{"formula": "hydroxyl-terminated monoclinic HfO2 (-111) (terminal OH: 2.3 nm⁻², bridging OH: 2.3 nm⁻², H2O: 2.3 nm⁻²)", "case": "surface O atom (bonded to H and Hf, and to Ga of the adsorbate; accepting an H bond from O; 0.3 Å below the adsorbate-free surface's top heavy atom) beside the adsorbed product of the step O-H* + GaMe3 → O-GaMe2* + CH4, 0.76 nm⁻² coverage", "xc": "r2SCAN on r2SCAN+rVV10 geometries", "remark": "the product may have lower forms", "ground-state q_Bader(O) [e]": -1.31, "O Bader charge (core-hole state, incl. hole charge) [e]": -0.93}
{"formula": "baddeleyite (zirconia)", "case": "aluminum–chlorine complex (Al_Zr–Cl_O), O site (3 × Zr, 2.05–2.16 Å), q = 0", "xc": "r2SCAN meta-GGA", "O Bader charge (one atom, 4.0 Å from the defect center) [e]": -1.31, "O Bader charge (one atom, 5.1 Å from the defect center) [e]": -1.35, "O Bader charge (one atom, 5.3 Å from the defect center) [e]": -1.35, "O Bader charge (one atom, 5.4 Å from the defect center) [e]": -1.34}